* amorphous In-Zn oxide (In:Zn = 1:2), O atom (bonded to 1 In and 3 Zn; 3.68 Å from the defect) at interstitial H (charge +1; as a hydroxyl; nearest metals Zn at 2.4 Å, Zn at 2.6 Å, Zn at 2.6 Å, In at 2.7 Å and Zn at 2.8 Å): LAK on r²SCAN geometries (remark: such values missed their lab check; a learned potential made the glass) NQCC C_Q for ¹⁷O 2.01 MHz
* beta-Ga2O3, Si_{Ga}–V_{Ga} pair, lowest-energy structure on the migration pathway: DFT (PBEsol) (remark: depends on the cell's size; a rival form or path lies close; not checked against measurements) minimum principal component of the elastic dipole tensor, charge state -2, Fermi level at the valence band maximum (positive for expansion) -19.4 eV, intermediate principal value of the elastic dipole tensor (positive = expansive) for charge state -2, Fermi level at the VBM -0.4 eV, highest elastic dipole principal value for the defect with charge -2, Fermi level at the top of the valence band (expansion positive) 2.8 eV
* alpha-Al2O3 (R-3c, #167), N_{O}–N_{O} pair, charge +2, spin 1, about C1 symmetry, nucleus: Al with 5 O at 1.83 to 1.98 Å and 1 N at 2.12 Å, 2.9 Å from the atom with the most spin: r²SCAN on HSE06 geometries e²qQ/h of ²⁷Al 4.71 MHz, atomic spin population (Voronoi partitioning) 0.033 electrons
* CNTi2 (I41/amd, #141), vacancy-mediated silicon diffusion, ordered-alloy cell, substitutional defect at Ti as a complex with a Ti monovacancy: optB86b-vdW on r²SCAN geometries (remark: not checked against measurements) impurity–vacancy binding energy (positive if attractive) 0.32 eV
* bare, unpassivated NiSi(010) (space group No. 62, Pnma setting, b shortest), Cl atom (bonded to B, and to Si of the surface) of intact adsorbed BCl3, 0.89 nm⁻² coverage: r²SCAN ΔSCF on r²SCAN+rVV10 geometries (remark: its lab check passed, but had no case like this; the thin slab distorts; the surface is metastable, as it has a lower form; at best metastable, as a reacted form is lower) Cl 2p3/2 XPS peak position on a Fermi-referenced binding-energy scale calibrated with one measured line 199.44 eV
* single Pt adatom on a suspended As monolayer with the buckled hexagonal structure: rev-vdW-DF2 (remark: the same atoms are lower as another defect; depends on the cell's size; not checked against measurements) E^f[D^0] with fcc Pt as the Pt reservoir 1.84 eV
* amorphous phase of In-Ga-Zn-O with 4:1:1 cation stoichiometry, In atom (bonded to 5 O; 3.78 Å from the defect) at an O vacancy (charge +2; the missing O was bonded to 3 In and 1 Ga; nearest metals Ga at 2.1 Å, In at 2.5 Å, In at 2.5 Å, In at 2.6 Å and Zn at 2.8 Å): HSE06 on r²SCAN geometries (remark: such values missed their lab check, which had only other elements; a learned potential made the glass) indium-115 quadrupolar coupling C_Q -109 MHz
* clean Mo(110) surface, Cl atom (bonded to Si) of intact adsorbed Si(nPr)Cl3, 0.89 nm⁻² coverage: r²SCAN+rVV10 (remark: at best metastable, as a reacted form is lower) bond distance R(Cl–Si) 2.04 angstrom, vertical position with respect to the top non-H surface atom prior to adsorption 5.6 angstrom